We ran r²SCAN+U+rVV10 shifted to the HSE06 gap on Tl2MnSnI6 (space group R3) and found that its long-wavelength refractive index is 2.42, its electronic contribution to the dielectric constant is 5.84, its optical constant n at 589 nm is 2.65, its long-wavelength birefringence is 0.064, its Δn(589 nm) is 0.078 and its threshold energy for direct absorption of 1 per micrometer is 2.77 eV.

We ran r2SCAN meta-GGA on Co5Ni (space group Cmmm) and found that its DOS at EF is 0.83 per eV per atom.

We ran r2SCAN meta-GGA on Sr2Ir3ZnSi4 (space group P-4m2) and found that its mean Bader charge on strontium atoms is 1.37 e, its mean Bader charge on iridium atoms is -1.79 e, its mean Bader charge on zinc atoms is 0.18 e and its mean Bader charge on silicon atoms is 0.61 e.

We ran r2SCAN meta-GGA on HfNbSi (space group Pnma) and found that its mean imaginary dielectric constant ε₂ due to interband transitions at wavelengths of 800 to 2500 nm is 37.

We ran r2SCAN meta-GGA on ScMgAu2Al2 (space group P-3m1) and found that its reflectivity (450 nm) is 48 %, its reflectivity (550 nm) is 49 %, its reflectivity (633 nm) is 54 % and its reflectivity (650 nm) is 54 %.

We ran r2SCAN meta-GGA on LaPd4Pt (space group Cmmm) and found that its ΔHf is -0.66 eV/atom.

We ran r2SCAN meta-GGA on Sc4BiP2 (space group Cmcm) and found that its ΔHf is -1.26 eV/atom.

When ScIn (space group P4/mmm) is calculated with r2SCAN meta-GGA, the mean Bader charge on scandium atoms is 1.26 e and the mean Bader charge on indium atoms is -1.26 e.

When Sr3Ir4Al4 (space group I-43m) is calculated with r2SCAN meta-GGA, the mean Bader charge on strontium atoms is 1.35 e, the mean Bader charge on iridium atoms is -2.63 e and the mean Bader charge on aluminum atoms is 1.61 e.

We ran r²SCAN with spin–orbit coupling on Ca2SeF2 (space group I4/mmm) and found that its SOC-induced valence-band spin splitting is 0.00 meV, its k-linear spin-splitting coefficient of the valence band is 0.00 eV Å, its conduction band spin-splitting energy is 0.00 meV and its linear spin-splitting coefficient of the conduction band is 0.00 eV Å.

We ran r2SCAN meta-GGA on Li2PuSbSe4 (space group P2/m) and found that its electron effective mass m* is 11.00 mₑ.

When BaSnSi3O9 (space group P-6c2) is calculated with r²SCAN shifted to the HSE06 gap, the threshold energy for direct absorption of 1 per micrometer is 6.94 eV, the calculated absorption threshold measured from the band-gap energy is 1.14 eV, the threshold energy for direct absorption of 10 per micrometer is 7.52 eV, the optical absorption coefficient for vertical transitions at a wavelength of 589 nm is 0.00 per μm and the maximum theoretical PV efficiency for a 0.5-micrometer-thick absorber (direct absorption only) is 0.0 %.

We ran r2SCAN meta-GGA on Pt5GeSb (space group P4/mmm) and found that its reflectivity (450 nm) is 64 %, its reflectivity (550 nm) is 61 %, its reflectivity (633 nm) is 61 % and its reflectivity (650 nm) is 61 %.

When Mg5NpN5 (space group C2/m) is calculated with HSE06 hybrid DFT, the calculated minimum direct band gap is 1.33 eV.

When Ti2IBr2Cl (space group Pmn2_1) is calculated with r²SCAN+U+rVV10, the hole density-of-states effective mass is 12 mₑ, the NV (300 K) is 1e+21 cm⁻³ and the E(VB) − E(VB−1) in the spin channel of the valence-band maximum is 0.00 eV.

We ran r²SCAN+rVV10 shifted to the HSE06 gap on Na2LaYTe4 (space group P2/m) and found that its n(589 nm, E ⊥ ab) is 2.76, its refractive index nb at 589 nm is 3.02 and its index of refraction for a-polarized light (589 nm) is 3.03.

When Ca3MnCl8 (space group R-3m) is calculated with r²SCAN+U+rVV10 shifted to the HSE06 gap, the no(589 nm) is 1.74 and the real part of the refractive index for E ∥ c at 589 nm is 1.70.

We ran r2SCAN meta-GGA on Zr2NiN (space group Cmcm) and found that its L* value is 78, its a* (CIELAB colour) is 1, its b* is 4 and its C* (CIELAB color) is 4.

When La2NbPt3Si4 (space group P-4m2) is calculated with r2SCAN meta-GGA, the absolute value of the spin moment μS at the Nb site (SOC included) is 0.14 Bohr magnetons.

When RbBrO4 (space group Pnma) is calculated with r2SCAN meta-GGA, the linear pressure coefficient of Eg is 2.7 meV/GPa, the calculated change in band gap per unit volumetric strain is -0.05 eV, the calculated hydrostatic deformation potential of the lowest direct gap (dE/d ln V) is 0.00 eV and the bulk modulus of elasticity is 17.4 GPa.

When C6H4BCl3N2Se (space group C2/m) is calculated with r²SCAN+rVV10, the n(C 2p) per atom summed over filled states is 2.8, the band center ε_2p − E_VBM of occupied C states is -4.94 eV, the n(H 1s) per atom summed over filled states is 0.7, the band center ε_1s − E_VBM of occupied H states is -5.69 eV, the n(B 2p) per atom summed over filled states is 1.3 and the band center ε_2p − E_VBM of occupied B states is -5.08 eV.

We ran r2SCAN meta-GGA on LaPd2Sn2 (space group I4/mmm) and found that its C_abs/V of a small sphere in water (400–700 nm) is 23 μm²/μm³ and its C_abs/V of a small sphere in water (700–1350 nm) is 8.4 μm²/μm³.

We ran r²SCAN shifted to the HSE06 gap on BaY2PdO5 (space group P4/mbm) and found that its no(589 nm) is 2.16 and its real part of the refractive index for E ∥ c at 589 nm is 2.25.

We ran r²SCAN+U on CuPd3O6 (space group Cmmm) and found that its DOS at EF is 0.033 per eV per atom.